First-principles data

At the rev-vdW-DF2//r2SCAN+rVV10 level, the reaction HCl(g) → HCl(surface, split or whole) on H-capped Si$_{0.5}$Ge$_{0.5}$(100)-(2×1) (one H per dimer atom) after uptake of 3.3 HCl per nm² (1.23 nm² slab cell) (remark: r2SCAN+rVV10 missed its lab check on metals; a rebuilt layer, which a real surface needn't reach; one random arrangement of the alloy) shows a mean reaction energy between zero coverage and this coverage of -0.76 eV and a mean energy of reaction for raising the coverage from 2.4 per nm² to this value of -0.63 eV. At the r2SCAN+rVV10 level, the reaction OH(surface) + 1/2 Cl2(g) → Cl(surface) + 1/2 O2(g) + 1/2 H2(g) on hydroxylated wz-ZnO(0001) with a bridging OH density of 5.6 nm⁻², after 3.7 nm⁻² of the OH were replaced by Cl (1.08 nm² slab cell) (remark: not checked against measurements; the polar slab has an unscreened field) shows a mean reaction energy between zero coverage and this coverage of 0.47 eV. At the HSE06//r2SCAN+rVV10 level, the reaction 1/2 Cl2(g) → Cl(surface) on monolayer MoS$_{2}$ + 8.6 Cl/nm² adsorbed (1.40 nm² slab cell) (remark: not checked against measurements; a rebuilt layer, which a real surface needn't reach) shows a mean reaction energy between zero coverage and this coverage of 0.37 eV and a mean energy of reaction for raising the coverage from 2.9 per nm² to this value of 0.15 eV. According to RPBE//r2SCAN+rVV10, the reaction 2 N(surface) + 3/2 O2(g) → 3 O(surface) + N2(g) on rearranged form of bare β-Si3N4(0001), after replacing 2 N by 3 O at 2.0 places per nm² (1.50 nm² cell) (remark: not checked against measurements; a rebuilt layer, which a real surface needn't reach; its edge-sharing tetrahedra may be unusually reactive) has a mean reaction energy between zero coverage and this coverage of -10.51 eV. According to HSE06//r2SCAN+rVV10, the reaction NH2(surface) + 1/2 F2(g) → F(surface) + 1/2 N2(g) + H2(g) on AlN(0001) with 75% of the surface Al atoms terminated by NH$_{2}$ and 25% by NH$_{3}$, after replacement of 9.0 NH$_{2}$/nm² with F (1.00 nm² slab cell) (remark: not checked against measurements; the polar slab has an unscreened field) has a mean reaction energy between zero coverage and this coverage of -3.23 eV. According to rev-vdW-DF2//r2SCAN+rVV10, the reaction H(g) → H(surface) on initially bare CoSi2(111), ending in a Si-Co-Si trilayer, after adsorbing 0.9 H per nm² (1.10 nm² slab cell) (remark: not checked against measurements) has a mean reaction energy between zero coverage and this coverage of -2.91 eV. At the HSE06//r2SCAN+rVV10 level, the reaction HCl(g) → HCl(surface, split or whole) on surface obtained by adsorbing 7.2 HCl per nm² on bare a-Al$_{2}$O$_{3}$ (1.11 nm² slab cell) (remark: not checked against measurements; a rebuilt layer, which a real surface needn't reach; one patch of a glass that a learned potential made) shows a mean reaction energy between zero coverage and this coverage of -1.09 eV and a mean energy of reaction for raising the coverage from 5.4 per nm² to this value of -0.61 eV. At the r2SCAN+rVV10 level, the reaction HCl(g) → Cl(surface) + 1/2 H2(g) on Cu(110) + 11.2 Cl/nm² (adsorbed on the bare surface) (0.72 nm² slab cell) (remark: this method missed its lab check; a rebuilt layer, which a real surface needn't reach) shows a mean reaction energy between zero coverage and this coverage of -1.03 eV. At the RPBE//r2SCAN+rVV10 level, the reaction H2O(g) → O(surface) + H2(g) on initially bare NiAl(110), after adsorbing 8.7 O per nm² (0.92 nm² cell) (remark: r2SCAN+rVV10 missed its lab check; a rebuilt layer, which a real surface needn't reach; r2SCAN+rVV10's magnetism here may be an artefact) shows a mean reaction energy between zero coverage and this coverage of -0.83 eV. According to rev-vdW-DF2//r2SCAN+rVV10, the reaction HCl(g) → HCl(surface, split or whole) on hydroxylated monoclinic HfO$_{2}$(001) with 7.6×10¹⁴ bridging OH/cm², after adsorbing 5.7×10¹⁴ HCl/cm² (1.05 nm² slab cell) (remark: not checked against measurements; a rebuilt layer, which a real surface needn't reach) has a mean reaction energy between zero coverage and this coverage of -1.01 eV and a mean energy of reaction for raising the coverage from 3.8 per nm² to this value of -0.36 eV. At the rev-vdW-DF2//r2SCAN+rVV10 level, the reaction 1/2 O2(g) → O(surface) on Al(100) + 18.9 O/nm² (adsorbed on the bare surface) (1.27 nm² slab cell) (remark: r2SCAN+rVV10 missed its lab check; a rebuilt layer, which a real surface needn't reach) shows a mean reaction energy between zero coverage and this coverage of -4.97 eV and a mean energy of reaction for raising the coverage from 12.6 per nm² to this value of -5.10 eV. According to rev-vdW-DF2//r2SCAN+rVV10, the reaction S(g) → S(surface) on Mo(110) + 7.2 S/nm² (adsorbed on the bare surface) (0.84 nm² slab cell) (remark: r2SCAN+rVV10 missed its lab check) has a mean reaction energy between zero coverage and this coverage of -6.09 eV. According to rev-vdW-DF2//r2SCAN+rVV10, the reaction OH(surface) + 1/2 F2(g) → F(surface) + 1/2 O2(g) + 1/2 H2(g) on Si(100)-(2×1), with one OH and one H on each dimer, and every OH on the same side of the row, after replacing 0.8 OH per nm² by F (1.18 nm² cell) (remark: r2SCAN+rVV10 missed its lab check on metals) has a mean reaction energy between zero coverage and this coverage of -0.61 eV. At the r2SCAN+rVV10 level, the reaction I(g) → I(surface) on initially clean RuAl(110) after adsorption of 4.0 I atoms per nm² (1.00 nm² slab cell) (remark: this method missed its lab check; r2SCAN+rVV10's magnetism here may be an artefact) shows a mean reaction energy between zero coverage and this coverage of -3.42 eV. According to RPBE//r2SCAN+rVV10, the reaction OH(surface) + HCl(g) → Cl(surface) + H2O(g) on hydroxylated rutile SnO2(110), with 4.7 terminal OH and 4.7 bridging OH per nm², after replacing 7.0 OH per nm² by Cl (1.29 nm² slab cell) (remark: not checked against measurements; sensitive to the slab's thickness) has a mean reaction energy between zero coverage and this coverage of -0.03 eV and a mean energy of reaction for raising the coverage from 4.7 per nm² to this value of 0.29 eV. At the rev-vdW-DF2//r2SCAN+rVV10 level, the reaction 1/2 H2(g) → H(surface) on initially bare Ni(110), after adsorbing 1.5 H per nm² (0.68 nm² cell) (remark: r2SCAN+rVV10 missed its lab check; its electronic state is in doubt) shows a mean reaction energy between zero coverage and this coverage of -0.38 eV. According to RPBE//r2SCAN+rVV10, the reaction 1/2 I2(g) → I(surface) on Ag(111) + 3.5 I/nm² (adsorbed on the bare surface) (0.86 nm² slab cell) (remark: r2SCAN+rVV10 missed its lab check) has a mean reaction energy between zero coverage and this coverage of -1.01 eV and a mean energy of reaction for raising the coverage from 1.2 per nm² to this value of -1.06 eV. According to RPBE//r2SCAN+rVV10, the reaction H2S(g) → S(surface) + H2(g) on Ir(111) + 15.7 S/nm² (adsorbed on the bare surface) (0.76 nm² slab cell) (remark: r2SCAN+rVV10 missed its lab check; a rebuilt layer, which a real surface needn't reach) has a mean reaction energy between zero coverage and this coverage of -0.18 eV. According to rev-vdW-DF2//r2SCAN+rVV10, the reaction OH(surface) + 1/2 Cl2(g) → Cl(surface) + 1/2 O2(g) + 1/2 H2(g) on α-quartz SiO2(0001) with 9.7 geminal silanols per nm², after replacing 3.5 OH per nm² by Cl (1.44 nm² cell) (remark: not checked against measurements) has a mean reaction energy between zero coverage and this coverage of 2.01 eV. According to rev-vdW-DF2//r2SCAN+rVV10, the reaction Cl(g) → Cl(surface) on TiN(111), with a full layer of O in the places of the next N, after adsorbing 12.9 Cl per nm² (0.93 nm² slab cell) (remark: not checked against measurements; a rebuilt layer, which a real surface needn't reach) has a mean reaction energy between zero coverage and this coverage of -2.59 eV. According to r2SCAN+rVV10, the reaction OH(surface) + 1/2 F2(g) → F(surface) + 1/2 O2(g) + 1/2 H2(g) on hydroxylated monoclinic ZrO2(-111), with 4.5 bridging OH per nm², after replacing 1.5 OH per nm² by F (1.33 nm² cell) (remark: not checked against measurements) has a mean reaction energy between zero coverage and this coverage of -0.89 eV. According to r2SCAN+rVV10, the reaction O(surface) + Cl2(g) → 2 Cl(surface) + 1/2 O2(g) on MgO(100), starting from the clean surface, with 2.8 O per nm² each exchanged for 2 Cl (1.41 nm² slab cell) (remark: not checked against measurements; a rebuilt layer, which a real surface needn't reach) has a mean reaction energy between zero coverage and this coverage of -0.65 eV. At the rev-vdW-DF2//r2SCAN+rVV10 level, the reaction OH(surface) + HBr(g) → Br(surface) + H2O(g) on GaN(0001) with 75% of the surface Ga atoms terminated by OH and 25% by H$_{2}$O, after replacement of 1.0 OH/nm² with Br (1.05 nm² slab cell) (remark: not checked against measurements; the polar slab has an unscreened field; the starting surface has a lower form) shows a mean reaction energy between zero coverage and this coverage of -0.70 eV. According to rev-vdW-DF2//r2SCAN+rVV10, the reaction HCl(g) → Cl(surface) + 1/2 H2(g) on surface formed by adsorbing 0.9 Cl per nm² on clean NiSi(010) (Miller indices in the Pnma cell whose shortest axis is b) (1.13 nm² slab cell) (remark: not checked against measurements; the starting surface has a lower form) has a mean reaction energy between zero coverage and this coverage of -1.47 eV. At the RPBE//r2SCAN+rVV10 level, the reaction 1/2 H2(g) → H(surface) on rearranged form of bare C54-TiSi2(001), after adsorbing 0.6 H per nm² (1.57 nm² slab cell) (remark: not checked against measurements) shows a mean reaction energy between zero coverage and this coverage of -0.13 eV. At the rev-vdW-DF2//r2SCAN+rVV10 level, the reaction O(g) → O(surface) on initially clean diamond(100)-(2×1) with symmetric dimers after adsorption of 1.0 O atoms per nm² (1.01 nm² slab cell) (remark: r2SCAN+rVV10 missed its lab check on metals; r2SCAN+rVV10's magnetism here may be an artefact) shows a mean reaction energy between zero coverage and this coverage of -5.28 eV. According to r2SCAN+rVV10, the reaction OH(surface) + 1/2 F2(g) → F(surface) + 1/2 O2(g) + 1/2 H2(g) on rearranged OH-terminated amorphous InGaZnO$_{4}$ with 1.7 OH/nm² replaced by F (1.16 nm² slab cell) (remark: not checked against measurements; one patch of a glass that a learned potential made) has a mean reaction energy between zero coverage and this coverage of -0.67 eV. According to r2SCAN+rVV10, the reaction OH(surface) + 1/2 Br2(g) → Br(surface) + 1/2 O2(g) + 1/2 H2(g) on hydroxylated anatase TiO$_{2}$ (001) surface, terminal OH density 4.7 nm⁻², following replacement of 3.1 OH nm⁻² by Br (1.28 nm² slab cell) (remark: not checked against measurements) has a mean reaction energy between zero coverage and this coverage of 1.86 eV.